reaction Ni(Me-amd)* → Ni(CH3NC(CH3)NCH2)* + H* on Al-terminated NiAl(100), Me-amd: N,N'-dimethylacetamidinate / optB88-vdW//rev-vdW-DF2 (remark: the same calculation in rev-vdW-DF2 missed its lab check; the barrier may be too low, as DFT didn't follow the whole path) / reaction barrier measured from the adsorbed reactant 0.67 eV
Si(111), with one H on each top Si atom, etch step (*Si)3Si(CH3) + HF(g) → (*Si)2SiF(CH3) + *SiH (HF breaking the Si-Si back bond), 1.15 nm² cell / HSE06-D3(BJ)//r2SCAN+rVV10 with a ωB97M-V cluster correction (remark: r2SCAN+rVV10 missed its lab check on barriers; a lower path may exist) / activation barrier relative to the adsorbed reactants 2.19 eV / TS energy relative to isolated reactants 2.06 eV / reverse barrier height 2.29 eV
α-cristobalite SiO2(101) with 4.9 single silanols per nm², band of the symmetric C-H stretch of CH3 bonded to N (one mode per cell) at the reacting site after the step O-HfCl3* + MeNH2 → O-HfCl2(NHMe)* + HCl (earlier: HfCl4 binds at O-H and loses Cl as HCl), 1.6 nm² cell / DFT (PBEsol) (remark: another conformer than in r2SCAN+rVV10; the product may have lower forms) / average bond length for the stretching mode 1.104 Å
extra O atom at an interstitial site near the amorphous Al2O3/amorphous InGaZn4O7 interface, 0.1 Å into the amorphous Al2O3 from interface 1, bonded to 2 O at charge +2, bonded to 2 Al + 3 Zn at charge -2 / DFT (r2SCAN) (remark: one site in one model; a metastable level in HSE06; the glass itself may hold the carrier; includes a wider rearrangement of the stack; the defect moves or rebonds away from this site; not converged with the cell's size; the same calculation in HSE06 missed its lab check) / -1/-2 CTL referenced to the VBM of amorphous InGaZn4O7 0.69 eV
amorphous 5:1:3 indium-gallium-zinc oxide, interstitial H (charge -1) / DFT (r2SCAN) (remark: not checked against measurements; a learned potential made the glass; with the core hole its sign may differ; some sites include a lasting rearrangement of the glass; most sites probably have a lower form) / 1σ scatter of initial-state O 1s core-level binding-energy shifts over 24 sites, each averaged over the O within 4 Å of the defect, with respect to the same atoms in the defect-free structure 0.09 eV
interstitially incorporated Li in amorphous GeSe, charge +1, Fermi level at mid-gap, mean over cells' lowest sites / DFT (r2SCAN) (remark: not checked against measurements; a learned potential made the glass) / solution energy relative to bulk Li -1.75 eV / formation energy with μ_Li set to the energy of an isolated Li atom -3.33 eV
a free-standing (111) film of 6 cation layers cut from monoclinic (P21/c) HfO2, bare, doped with 2 Gd for Hf and 1 O vacancy per 49 Å² cell, dopants in the outermost cation layer / one-shot HSE06 on r2SCAN+rVV10 orbitals and geometries (remark: the same calculation in r2SCAN+rVV10 missed its lab check) / seg. energy w.r.t. mid-slab (favorable if negative) -1.080 eV per Gd
Ge(100)(2×1) with 0.5 ML OH and 0.5 ML H paired on each dimer, with OH confined to one side of the row, In atom (in C2H6In; bonded to 2 C, and to 2 O of the surface) of reacted InMe3 (split into C2H6In (on O) and CH3 (on Ge)), coverage 0.78 per nm² / r2SCAN+rVV10 (remark: other products may be lower) / indium–carbon bond length 2.14 Å / smallest r(In–O) to a substrate atom 2.15 Å / d_max(In–O_surf) 2.29 Å / height along the surface normal, measured from the adsorbate-free slab's topmost heavy atom 1.0 Å
rutile titanium dioxide (P42/mnm), titanium vacancy (VTi), net spin 1 μB at charge -1 and 0 μB at charge -2, in a metastable form at charge -2 / hybrid DFT (HSE06) (remark: one charge is never the lowest (negative U); depends on the cell's size; such barriers missed their lab check, and real ones can be far lower) / classical electron trapping barrier from configuration-coordinate potential energy curves, defect charge -1 before capture 0.01 eV / Marcus electron-capture barrier, q = -1 0.00 eV
amorphous Ga-Zn oxide (Ga:Zn = 2:1), O atom (bonded to 2 Ga and 1 Zn; 2.71 Å from the defect) at interstitial H (charge -1; as H on metal; nearest metals Zn at 1.6 Å, Ga at 1.9 Å, Ga at 2.9 Å, Ga at 2.9 Å and Ga at 3.0 Å) / DFT (r2SCAN) (remark: such values missed their lab check; a learned potential made the glass; usually not the lowest form at this charge) / ¹⁷O quadrupole coupling C_Q (eQV_zz/h) 5.94 MHz / EFG asymmetry parameter η 0.59
amorphous InGaZnO4, O atom (bonded to 1 In, 1 Ga and 3 Zn; 2.65 Å from the defect) at an O vacancy holding one H (charge -1; as H on metal; the missing O was bonded to 1 Ga and 3 Zn; nearest metals Zn at 1.6 Å, Zn at 1.8 Å, Ga at 1.9 Å, Zn at 2.0 Å and In at 3.4 Å) / LAK on r2SCAN geometries (remark: such values missed their lab check; a learned potential made the glass; metals trap two of the electrons, and in HSE06 such forms are almost never as stable as charge +1) / ¹⁷O quadrupole coupling C_Q (eQV_zz/h) -2.23 MHz
m-zirconia, complex formed by a tantalum substitutional on zirconium and a magnesium substitutional on zirconium (TaZr–MgZr), charge -2, spin 1/2, about C1 symmetry, nucleus: Zr with 7 O at 2.07 to 2.26 Å, 3.47 Å from the atom with the most spin / hybrid DFT (HSE06) (remark: hardly checked against measurements for such a metal; the isotropic part is numerically unsure by about 3 MHz; the isotropic part lacks core polarization) / ⁹¹Zr hyperfine interaction tensor eigenvalue closest to zero -4.88 MHz / intermediate-magnitude principal value of the ⁹¹Zr hyperfine tensor -5.26 MHz / ⁹¹Zr principal hyperfine coupling constant of largest magnitude -6.74 MHz
zinc-blende AlAs (F-43m), Al on As's site, net spin 2 μB at charge 0 and 1 μB at charge -1 / hybrid DFT (HSE06) (remark: such values missed their lab check) / PL FWHM (0 K, electron capture, initial charge 0) 0.17 eV / full width at half maximum of the emission band at 0 K for hole capture at charge -1 0.18 eV
Pt adatom on free-standing monolayer GaS / rev-vdW-DF2 (remark: such values missed their lab check) / transition level ε(+/0) measured from the VBM -0.18 eV / transition level ε(+/0) measured down from the CBM 2.61 eV / vacuum-referenced (+1/0) charge transition level -6.62 eV / transition level ε(0/−) measured from the VBM 2.18 eV / transition level ε(0/−) measured down from the CBM 0.25 eV / vacuum-referenced (0/-1) charge transition level -4.27 eV
the reactant complex of the gas-phase ligand exchange Co(CH2CHCH2)(CO)3 + AlI3 → CoI(CO)3 + Al(CH2CHCH2)I2, singlet / PW6B95-D3(BJ)//ωB97X-D3(BJ) (remark: not checked against measurements) / enthalpy relative to the separated reactants at 298 K -68.7 kJ/mol
gaseous SbCl2(NiPr2), name: dichloro(diisopropylamido)antimony / B2GP-PLYP-D3(BJ)//ωB97X-D3(BJ) (remark: not checked against measurements; the ion is at best metastable) / adiabatic ionisation energy 7.75 eV
adsorbate-free Al (111) facet, Si atom (in C3H9Si; bonded to 3 C, and to Al of the surface) of the adsorbed product of the step SiHMe3 → SiMe3* + H*, coverage 0.91 per nm² / r2SCAN+rVV10 (remark: the product may have lower forms) / silicon–carbon bond length 1.88 Å / Si–Al(surf) bond length 2.53 Å / height along the surface normal, measured from the adsorbate-free slab's topmost heavy atom 2.8 Å
bilayer van der Waals heterostructure of MgCl2 on GaS in the antiparallel AbbA BaC configuration, sites lettered from the bottom, anions in capitals, strained to a common lattice / DFT-LDA (remark: not checked against measurements) / distance from the top atomic plane of the lower layer to the bottom atomic plane of the upper layer 3.045 Å / electrostatic potential of the top vacuum region relative to the bottom one 103.9 mV / rigid-layer shear mode frequency 18.0 cm^-1 / rigid-layer compressional mode frequency 37.3 cm^-1
w-ZnO with 4.17% Y and 2.08% compensating vacancies on the cation sublattice, stress-free, one quasi-random Zn45Y2O48 cell, single domain / hybrid DFT (HSE06) (remark: the same calculation in r2SCAN+rVV10 missed its lab check) / 33 component of the piezoelectric strain tensor d 10.8 pm/V / 31 component of the piezoelectric strain tensor d -4.9 pm/V / 15 component of the piezoelectric strain tensor d -9.4 pm/V / d33,f (clamped film, along c) 6.22 pm/V
initially bare InP(110), after adsorbing 16.3 F per nm², removal of one surface atom as InF(g), 1.47 nm² cell / r2SCAN+rVV10 (remark: not checked against measurements; a rebuilt layer, which a real surface needn't reach; an upper bound) / minimum removal energy over the sites sampled, any ligands coming from the surface 4.35 eV
dinickel silicide (Pnma), carbon atoms inserted at random interstitial positions, 6.2 per 100 lattice sites, atoms at rest, averaged over directions / r2SCAN + Kubo-Greenwood on PBEsol geometries (remark: not checked against measurements) / ρ_res 72.0 μΩ·cm / specific residual resistivity of the defects ρ0/c 12 μΩ cm per % of sites
tetragonal (P42/nmc) HfO2 with La on 6.25% of the cation sites, compensating vacancies on 1.56% of the O sites and uncompensated vacancies on 1.56% of the O sites, stress-free, one quasi-random Hf30La2O62 cell / HSE06 on r2SCAN+rVV10 geometries (remark: not checked against measurements; the tetragonal cell is distorted, and is tetragonal only on average) / calculated band gap Eg (counting any defect levels) 2.40 eV
single Nb-for-Co substitution 1.9 Å under the mixed Co–Si termination of CoSi2(110), Nb relaxes off the site / BEEF-vdW on rescaled rev-vdW-DF2 geometries (remark: the same calculation in rev-vdW-DF2 missed its lab check on pure metals; reference state: metastable, as the impurity lies lower away from the site) / segregation energy E_seg with respect to the same type of site at a depth of 3.8 Å (negative if this site is favoured) -0.56 eV
gas-phase ligand-exchange reaction HfHF3 + SiH4 → HfH2F2 + SiH3F / CCSD(T)//ωB97X-D3(BJ) (remark: not checked against measurements) / heat of reaction ΔH at 298 K 107.6 kJ/mol